Simulation summary

amorphous zirconium silicon hafnium oxide (Si/(Zr+Si+Hf) = 0.26, Hf/(Zr+Si+Hf) = 0.17) by r2SCAN+rVV10 (remark: a learned potential made the glass) → ρ 5.380 g/cc, Young's modulus of elasticity 125 GPa, average cation coordination 5.76, average distance between bonded atoms 2.034 Å, formation energy per atom -3.46 eV atom⁻¹
amorphous Al48Si47P5 oxide by DFT-r2SCAN (remark: a learned potential made the glass) → static k value 5.12
amorphous As–Te–Se (44 at.% As, 36.4 at.% Te and 19.6 at.% Se) by r2SCAN+D3 (remark: a learned potential made the glass) → formation energy per atom 0.0723 eV atom⁻¹
amorphous Si-Sr-O-N (cation ratio Si:Sr = 87:13, N/(N+O) = 0.67) by DFT-r2SCAN (remark: a learned potential made the glass) → static k value 8.64
amorphous Si-B-Al-O-N (cation ratio Si:B:Al = 70:16:14, N/(N+O) = 0.61) by r2SCAN with HSE06's shift (remark: a learned potential made the glass) → calculated optical band gap (Tauc) 5.03 eV, refractive index (633 nm) 1.826
amorphous Ge–Si–Sb–Se–S (40 at.% Ge, 6 at.% Si, 14 at.% Sb, 20.4 at.% Se and 19.6 at.% S) by r2SCAN+D3 (remark: a learned potential made the glass) → formation energy per atom -0.113 eV atom⁻¹
amorphous Zr54Hf38Ba8 oxide by r2SCAN with HSE06's shift (remark: a learned potential made the glass) → calculated optical band gap (Tauc) 5.17 eV, refractive index (633 nm) 2.114
amorphous Si81La14Al5 oxynitride with 19% N by r2SCAN with HSE06's shift (remark: a learned potential made the glass) → refractive index (633 nm) 1.700
amorphous Sb19Si12Se41Te28 by r2SCAN with HSE06's shift (remark: a learned potential made the glass) → refractive index (1550 nm) 3.161
amorphous Ta53La21Si18Ti8 oxide by DFT-r2SCAN (remark: a learned potential made the glass) → static k value 17.1
amorphous TaBaOx (Ta:Ba = 72:28) by DFT-r2SCAN (remark: a learned potential made the glass) → static k value 16.4
amorphous Si-B-O-N (cation ratio Si:B = 79:21, N/(N+O) = 0.33) by DFT-r2SCAN (remark: a learned potential made the glass) → static k value 4.97
amorphous Ta59La26Hf15 oxide by DFT-r2SCAN (remark: a learned potential made the glass) → static k value 20.2
amorphous Hf-Si-Al-O-N (cation ratio Hf:Si:Al = 73:15:12, N/(N+O) = 0.43) by DFT-r2SCAN (remark: a learned potential made the glass) → static k value 19.5
amorphous zirconium silicon oxide (Si/(Zr+Si) = 0.28) by r2SCAN+rVV10 (remark: a learned potential made the glass) → ρ 4.578 g/cc, Young's modulus of elasticity 124 GPa, average cation coordination 5.78, average distance between bonded atoms 2.041 Å, formation energy per atom -3.44 eV atom⁻¹
amorphous Ge–As–Te (25 at.% Ge, 38 at.% As and 37 at.% Te) by DFT-r2SCAN (remark: a learned potential made the glass) → static k value 20.3